{"compound": "RbNaZnO2", "space_group": "C2/c", "method": "hybrid DFT (HSE06)", "remark": "without LO-TO splitting", "highest zone-center phonon frequency [cm⁻¹]": 528}
{"compound": "Mg5S4Se", "space_group": "R3m, #160", "method": "DFT (PBEsol)", "hole mass (harmonic mean over directions) [m_e]": 0.691, "shear modulus (Hill average) [GPa]": 17.43, "Young's modulus (Hill average) [GPa]": 47.33, "elastic constant C11 [GPa]": 85.11, "elastic constant C12 [GPa]": 43.35}
{"compound": "SnGe3", "space_group": "Cmcm, #63", "method": "DFT (r2SCAN)", "formation energy [eV per atom]": 0.04}
{"compound": "MoV4", "space_group": "I4/m, #87", "method": "MACE-MPA-0 (machine-learned potential)", "lowest optical phonon at the zone centre (negative if imaginary) [cm⁻¹]": 180.3}
{"compound": "CsIrS2", "space_group": "P6_3/mmc, #194", "method": "B3LYP", "volume [Å³ per atom]": 23.5}
{"compound": "Pb4S3Se", "space_group": "I4/mmm, #139", "method": "r2SCAN+SOC", "volume [Å³ per atom]": 27.2}
{"compound": "SrMgAgSn2", "space_group": "I-4m2", "method": "DFT (r2SCAN)", "density of states within about 0.2 eV of the Fermi level [states/eV per atom]": 0.214}
{"compound": "Hg5SSe4", "space_group": "I-4m2, #119", "method": "PET-MAD-S 1.6 (machine-learned potential)", "volume [Å³ per atom]": 29.0}
{"compound": "Hf2CuGa", "space_group": "Amm2", "method": "DFT (r2SCAN)", "density [g/cm³]": 11.52, "mean distance to the nearest neighbour [Å]": 2.632, "lattice constant a [Å]": 4.013, "lattice constant b [Å]": 3.372, "lattice constant c [Å]": 10.45, "mean distance from the Cu site to its 9 nearest neighbours [Å]": 2.749}
{"compound": "Mg2Zn3CdSe2Te4", "space_group": "C2, #5", "method": "DFT-LDA", "remark": "doubtful: it includes the strain energy of another functional's geometry", "energy of mixing from MgZn2SeTe2 and MgCd2SeTe2 in the Imm2 structure [meV/atom]": 4.693}
{"compound": "CdSiS3", "space_group": "R-3, #148", "method": "DFT (r2SCAN)", "volume [Å³ per atom]": 19.0}
{"compound": "CaPbSe2", "space_group": "P4/mmm", "system": "on the lattice of SrPbSe2", "method": "DFT (PBEsol)", "remark": "without LO-TO splitting", "highest zone-center phonon frequency [cm⁻¹]": 132}
{"compound": "SrPbSSe", "space_group": "P4/mmm, #123", "method": "DFT (r2SCAN)", "lattice constant a [Å]": 4.340, "lattice constant c [Å]": 6.094, "density [g/cm³]": 5.870, "mean distance to the nearest neighbour [Å]": 3.047}
{"compound": "NbRuBi", "space_group": "F-43m, #216", "method": "DFT (PBEsol)", "static dielectric constant": 41.3}
{"compound": "HfMoS3Te", "space_group": "P3m1, #156", "method": "vdW-DF2", "density of states within about 0.2 eV of the Fermi level [states/eV per atom]": 0.298}
{"compound": "CoWMo6", "space_group": "C2/m, #12", "method": "hybrid DFT (HSE06)", "remark": "not the ground state", "net magnetic moment [μB per atom]": 0.28}